Computed values

Formula	System	Functional	Remark	Result
bare C54-TiSi2(001)	surface Ti atom (bonded to 8 Si, and to N and Zr of the adsorbate; 0.2 Å above the adsorbate-free surface's top heavy atom) beside reacted ZrCp(NMe2)3 (split into C9H17N2Zr (on Si and Ti) and C2H6N (on Ti)), coverage 0.64 per nm²	PBEsol ΔSCF on r²SCAN+rVV10 geometries	its lab check passed, but had no case like this; the thin slab distorts; the surface is metastable, as it has a lower form; other products may be lower	Ti 2p3/2 chemical shift referenced to the substrate's own Ti 2p3/2 line 0.85 eV
clean TiN(100)	surface Ti atom (bonded to 5 N, and to F of the adsorbate; 0.2 Å above the adsorbate-free surface's top heavy atom) beside the adsorbed product of the step WF6 → WF5* + F*, surface coverage 0.86 nm⁻²	PBEsol ΔSCF on r²SCAN+rVV10 geometries	its lab check passed, but had no case like this; the program warned about the relaxation's electronic state; the product may have lower forms	Ti 2p3/2 chemical shift referenced to the substrate's own Ti 2p3/2 line 0.71 eV
clean cubic TaN(100) in a distorted geometry	Ti atom (bonded to 4 Cl, and to N and 2 Ta of the surface) of intact adsorbed TiCl4, surface coverage 0.65 nm⁻²	r²SCAN ΔSCF on r²SCAN+rVV10 geometries	not checked against measurements; the thin slab distorts; the surface is metastable, as it has a lower form; the slab is probably too thin, so it may be 0.4 eV off; less sure for a transition metal in a compound	Ti 2p3/2 BE shift from Ti with 4 bonded Cl neighbors in TiCl4 vapor (WF of the adsorbate-free surface added) -7.20 eV; titanium 2p3/2 chemical shift (initial-state part, relative to titanium bonded to 4 Cl in TiCl4 vapour, after adding the work function of the surface without adsorbates) -3.44 eV; final-state (FS) term of the Ti 2p3/2 CLS (ref. Ti bound to 4 Cl in TiCl4 gas, adsorbate-free surface WF added) -3.76 eV
clean anatase TiO2(101) surface	surface Ti atom (bonded to 5 O, and to S of the adsorbate; 0.8 Å below the adsorbate-free surface's top heavy atom) beside intact adsorbed MeSH, surface coverage 0.86 nm⁻²	HSE06 ΔSCF on r²SCAN+rVV10 geometries	its lab check passed, but had no case like this; less sure for a transition metal in a compound	Ti 2p3/2 chemical shift referenced to the substrate's own Ti 2p3/2 line -0.17 eV
bare Mo(110) slab	Ti atom (bonded to 4 Br, and to 4 Mo of the surface) of intact adsorbed TiBr4, surface coverage 0.89 nm⁻²	PBEsol ΔSCF on r²SCAN+rVV10 geometries	not checked against measurements; partly dissociated, with a bond stretched by over 18%; at best metastable, as a reacted form is lower; less sure for a transition metal in a compound	Ti 2p3/2 BE shift from Ti with 4 bonded Br neighbors in TiBr4 vapor (WF of the adsorbate-free surface added) -5.06 eV